Computed values

Q: What does RPBE give for a 3-atom Al cluster on TiN(111), with a full layer of F in the places of the next N (lowest form found, unreacted with the surface) (remark: the same calculation in r2SCAN+rVV10 missed its lab check; the intact adatom is only metastable; rests on an intact structure that is metastable against reacting with the surface; an idealized termination)?
A: The average adatom–adatom binding energy per atom of the cluster, isolated-adatom reference (positive = attractive) is 0.30 eV and the binding energy of one atom to the rest of the adsorbed cluster, relative to an isolated adatom (positive if bound) is 1.00 eV.

Q: What does r2SCAN+rVV10 give for the Au_3 cluster on α-cristobalite SiO2(101) (2.4 OSiMe3/nm², 2.4 OH/nm²) (lowest-energy isomer identified, without surface reaction) (remark: this method missed its lab check; may include a change of the surface itself; an atom lies within the surface)?
A: The average adatom–adatom binding energy per atom of the cluster, isolated-adatom reference (positive = attractive) is 1.24 eV, the binding energy of one atom to the rest of the adsorbed cluster, relative to an isolated adatom (positive if bound) is 0.83 eV, the E_f/atom, referenced to the bulk metal is 1.89 eV and the Eb/n relative to isolated gas-phase atoms (positive = bound) is 1.93 eV.

Q: What does PBEsol give for adsorbed Sn cluster of size n = 6 on an isolated MoS2 monolayer with a 1/16 fraction of S vacancies in its top S plane (lowest-energy isomer identified, without surface reaction) (remark: the same calculation in r2SCAN+rVV10 missed its lab check; each separated part has a vacancy of its own)?
A: The average adatom–adatom binding energy per atom of the cluster, isolated-adatom reference (positive = attractive) is -0.38 eV, the binding energy of one atom to the rest of the adsorbed cluster, relative to an isolated adatom (positive if bound) is -0.62 eV, the E_frag (4 + 2 atoms, fragments adsorbed) is -0.10 eV and the E_frag (3 + 3 atoms, fragments adsorbed) is 0.35 eV.

Task: estimate the r2SCAN+rVV10 result for a 2-atom Zn cluster on θ-TaN(0001) with a full layer of NH in the sites of the next N (lowest-energy isomer identified, without surface reaction) (remark: this method missed its lab check; the program warned about an electronic state; the slab's magnetism may be an artefact; an idealized termination).
Answer: average adatom–adatom binding energy per atom of the cluster, isolated-adatom reference (positive = attractive) 0.07 eV, binding energy of one atom to the rest of the adsorbed cluster, relative to an isolated adatom (positive if bound) 0.14 eV, E_f/atom, referenced to the bulk metal 1.41 eV and Eb/n relative to isolated gas-phase atoms (positive = bound) 0.27 eV

Q: What does r2SCAN+rVV10 give for Sn6 cluster on H-terminated Si(111) (one H per top Si atom) (lowest-energy isomer identified, without surface reaction) (remark: this method missed its lab check; the intact adatom is only metastable)?
A: The average adatom–adatom binding energy per atom of the cluster, isolated-adatom reference (positive = attractive) is 1.95 eV.

Task: estimate the HSE06+D3(BJ)//r2SCAN+rVV10 result for a 2-atom Re cluster on bare rutile TiO2(110) (lowest form found, unreacted with the surface) (remark: the same calculation in r2SCAN+rVV10 missed its lab check; rests on an intact structure that is metastable against reacting with the surface; the program warned about an electronic state; depends on the slab's thickness).
Answer: average adatom–adatom binding energy per atom of the cluster, isolated-adatom reference (positive = attractive) 1.93 eV and binding energy of one atom to the rest of the adsorbed cluster, relative to an isolated adatom (positive if bound) 3.87 eV

Q: What does rev-vdW-DF2 give for Pd_2/1T-PtSe2 (monolayer) (lowest-energy isomer identified, without surface reaction) (remark: the same calculation in r2SCAN+rVV10 missed its lab check; rests on an intact structure that is metastable against reacting with the surface)?
A: The average adatom–adatom binding energy per atom of the cluster, isolated-adatom reference (positive = attractive) is 0.09 eV, the binding energy of one atom to the rest of the adsorbed cluster, relative to an isolated adatom (positive if bound) is 0.18 eV, the E_f/atom, referenced to the bulk metal is 1.48 eV and the Eb/n relative to isolated gas-phase atoms (positive = bound) is 2.55 eV.

Task: estimate the PBEsol result for a cluster of 5 copper atoms on hydroxylated monoclinic HfO2(-111) with terminal and bridging OH densities of 2.3 and 2.3 per nm² (lowest-energy isomer identified, without surface reaction) (remark: the same calculation in r2SCAN+rVV10 missed its lab check; the flat form isn't level).
Answer: average adatom–adatom binding energy per atom of the cluster, isolated-adatom reference (positive = attractive) 1.23 eV and binding energy of one atom to the rest of the adsorbed cluster, relative to an isolated adatom (positive if bound) 0.99 eV

Task: estimate the HSE06+D3(BJ)//r2SCAN+rVV10 result for Zn6 cluster adsorbed on clean InP(110) (lowest-energy isomer identified, without surface reaction) (remark: the same calculation in r2SCAN+rVV10 missed its lab check; the intact adatom is only metastable; the flat form isn't level).
Answer: average adatom–adatom binding energy per atom of the cluster, isolated-adatom reference (positive = attractive) 0.04 eV

Task: estimate the PBEsol result for a 6-atom Bi cluster on Ir(111) (lowest form found, unreacted with the surface) (remark: the same calculation in r2SCAN+rVV10 missed its lab check; a much lower form may have been missed; a larger cell may hold a lower, longer shape).
Answer: average adatom–adatom binding energy per atom of the cluster, isolated-adatom reference (positive = attractive) -0.23 eV, binding energy of one atom to the rest of the adsorbed cluster, relative to an isolated adatom (positive if bound) -0.54 eV, Eb/n relative to isolated gas-phase atoms (positive = bound) 4.38 eV, E_frag (4 + 2 atoms, fragments adsorbed) -0.75 eV and E_frag (3 + 3 atoms, fragments adsorbed) -0.83 eV

Task: estimate the r2SCAN+rVV10 result for Mg_5 cluster adsorbed on Pt(111) (lowest-energy isomer identified, without surface reaction) (remark: this method missed its lab check; the program warned about an electronic state).
Answer: average adatom–adatom binding energy per atom of the cluster, isolated-adatom reference (positive = attractive) -0.27 eV, binding energy of one atom to the rest of the adsorbed cluster, relative to an isolated adatom (positive if bound) -0.41 eV, E_f/atom, referenced to the bulk metal -1.42 eV, Eb/n relative to isolated gas-phase atoms (positive = bound) 3.23 eV and E_frag (3 + 2 atoms, fragments adsorbed) -0.55 eV

Task: estimate the r2SCAN+rVV10 result for Mn_2/1T-SnS2 (monolayer) (most stable structure found, including reactions with the surface) (remark: this method missed its lab check; an atom lies within the surface; it reacts with the surface, and a lower structure may well be missing).
Answer: average adatom–adatom binding energy per atom of the cluster, isolated-adatom reference (positive = attractive) 0.08 eV and Eb/n relative to isolated gas-phase atoms (positive = bound) 3.37 eV

Task: estimate the RPBE result for Au6 cluster adsorbed on clean RuO2(110) (lowest-energy isomer identified, without surface reaction) (remark: the same calculation in r2SCAN+rVV10 missed its lab check; the slab's magnetism may be an artefact).
Answer: average adatom–adatom binding energy per atom of the cluster, isolated-adatom reference (positive = attractive) 0.79 eV, binding energy of one atom to the rest of the adsorbed cluster, relative to an isolated adatom (positive if bound) 1.10 eV, E_f/atom, referenced to the bulk metal 0.52 eV, Eb/n relative to isolated gas-phase atoms (positive = bound) 1.93 eV, E_frag (4 + 2 atoms, fragments adsorbed) 0.90 eV and E_frag (3 + 3 atoms, fragments adsorbed) 0.11 eV

Task: estimate the r2SCAN+rVV10 result for Mg_3/1T-HfS2 (monolayer) (lowest-energy isomer identified, without surface reaction) (remark: this method missed its lab check).
Answer: average adatom–adatom binding energy per atom of the cluster, isolated-adatom reference (positive = attractive) -0.15 eV, E_f/atom, referenced to the bulk metal 0.45 eV and Eb/n relative to isolated gas-phase atoms (positive = bound) 1.37 eV

Task: estimate the r2SCAN+rVV10 result for Re6 cluster adsorbed on clean GaAs(110) (lowest-energy isomer identified, without surface reaction) (remark: this method missed its lab check; may include a change of the surface itself; a larger cell may hold a lower, longer shape; rests on an intact structure that is metastable against reacting with the surface).
Answer: average adatom–adatom binding energy per atom of the cluster, isolated-adatom reference (positive = attractive) 1.67 eV, binding energy of one atom to the rest of the adsorbed cluster, relative to an isolated adatom (positive if bound) 3.01 eV, E_f/atom, referenced to the bulk metal 2.46 eV, Eb/n relative to isolated gas-phase atoms (positive = bound) 5.50 eV, E_frag (4 + 2 atoms, fragments adsorbed) 3.30 eV and E_frag (3 + 3 atoms, fragments adsorbed) 2.57 eV

Q: What does r2SCAN+rVV10 give for In4 cluster adsorbed on clean TiC(100) (lowest-energy isomer identified, without surface reaction) (remark: this method missed its lab check)?
A: The average adatom–adatom binding energy per atom of the cluster, isolated-adatom reference (positive = attractive) is 0.36 eV, the binding energy of one atom to the rest of the adsorbed cluster, relative to an isolated adatom (positive if bound) is 0.86 eV, the Eb/n relative to isolated gas-phase atoms (positive = bound) is 2.66 eV and the E_frag (2 + 2 atoms, fragments adsorbed) is 1.30 eV.

Task: estimate the rev-vdW-DF2 result for the Nb_4 cluster on α-Al2O3(0001) hydroxylated with 15.3 bridging OH per nm² (lowest-energy isomer identified, without surface reaction) (remark: the same calculation in r2SCAN+rVV10 missed its lab check; rests on an intact structure that is metastable against reacting with the surface).
Answer: average adatom–adatom binding energy per atom of the cluster, isolated-adatom reference (positive = attractive) 2.91 eV, E_f/atom, referenced to the bulk metal 2.96 eV and E_frag (2 + 2 atoms, fragments adsorbed) 3.72 eV

Q: What does r2SCAN+rVV10 give for Bi_2 cluster adsorbed on Al(111) (lowest-energy isomer identified, without surface reaction) (remark: this method missed its lab check)?
A: The average adatom–adatom binding energy per atom of the cluster, isolated-adatom reference (positive = attractive) is -0.10 eV, the binding energy of one atom to the rest of the adsorbed cluster, relative to an isolated adatom (positive if bound) is -0.19 eV and the Eb/n relative to isolated gas-phase atoms (positive = bound) is 2.75 eV.

Task: estimate the RPBE result for a 6-atom Fe cluster on Cu(111) (lowest form found, unreacted with the surface) (remark: the same calculation in r2SCAN+rVV10 missed its lab check).
Answer: average adatom–adatom binding energy per atom of the cluster, isolated-adatom reference (positive = attractive) 0.83 eV, binding energy of one atom to the rest of the adsorbed cluster, relative to an isolated adatom (positive if bound) 0.98 eV, E_f/atom, referenced to the bulk metal 1.08 eV, Eb/n relative to isolated gas-phase atoms (positive = bound) 3.19 eV, E_frag (4 + 2 atoms, fragments adsorbed) 1.47 eV and E_frag (3 + 3 atoms, fragments adsorbed) 1.27 eV

Q: What does PBEsol give for a supported W_5 cluster on a single layer of WS2 (lowest-energy isomer identified, without surface reaction) (remark: the same calculation in r2SCAN+rVV10 missed its lab check; the intact adatom is only metastable; rests on an intact structure that is metastable against reacting with the surface)?
A: The average adatom–adatom binding energy per atom of the cluster, isolated-adatom reference (positive = attractive) is 3.68 eV and the binding energy of one atom to the rest of the adsorbed cluster, relative to an isolated adatom (positive if bound) is 4.32 eV.

Q: What does r2SCAN+rVV10 give for Ni_2/β-Si3N4(10-10), NH2 density 4.5 nm⁻², NH density 4.5 nm⁻² (lowest-energy isomer identified, without surface reaction) (remark: this method missed its lab check; may include a change of the surface itself; an atom lies within the surface; rests on an intact structure that is metastable against reacting with the surface)?
A: The average adatom–adatom binding energy per atom of the cluster, isolated-adatom reference (positive = attractive) is 0.72 eV, the binding energy of one atom to the rest of the adsorbed cluster, relative to an isolated adatom (positive if bound) is 1.44 eV, the E_f/atom, referenced to the bulk metal is 2.51 eV and the Eb/n relative to isolated gas-phase atoms (positive = bound) is 2.34 eV.

Task: estimate the r2SCAN+rVV10 result for Sb_3 cluster on the bare TiSi2(001) surface of the C54 phase (most stable structure found, including reactions with the surface) (remark: this method missed its lab check; it reacts with the surface, and a lower structure may well be missing; the thin slab distorts; the surface is metastable, as it has a lower form).
Answer: average adatom–adatom binding energy per atom of the cluster, isolated-adatom reference (positive = attractive) -0.41 eV and Eb/n relative to isolated gas-phase atoms (positive = bound) 3.77 eV

Task: estimate the PBEsol result for Bi_2 cluster on the bare WC(0001) surface with W as the outermost layer (lowest-energy isomer identified, without surface reaction) (remark: the same calculation in r2SCAN+rVV10 missed its lab check).
Answer: average adatom–adatom binding energy per atom of the cluster, isolated-adatom reference (positive = attractive) 0.02 eV, binding energy of one atom to the rest of the adsorbed cluster, relative to an isolated adatom (positive if bound) 0.04 eV and Eb/n relative to isolated gas-phase atoms (positive = bound) 4.45 eV

Task: estimate the HSE06+D3(BJ)//r2SCAN+rVV10 result for 2-atom Co cluster on clean Ge(100), p(2×2) asymmetric-dimer reconstruction (most stable structure found, including reactions with the surface) (remark: the same calculation in r2SCAN+rVV10 missed its lab check; may include a change of the surface itself; an atom lies within the surface; it reacts with the surface, and a lower structure may well be missing).
Answer: average adatom–adatom binding energy per atom of the cluster, isolated-adatom reference (positive = attractive) -0.57 eV